DFT results

TASK run on Sr2SbI (R-3m, No. 166) finished: conduction-band effective mass = 0.42 m_e